Computed values

(100)-oriented tetragonal Ge$_{2}$C surface (#119), 7.0 Å thick film; optPBE-vdW; density of states within about 0.2 eV of the Fermi energy 0.233 states/eV per atom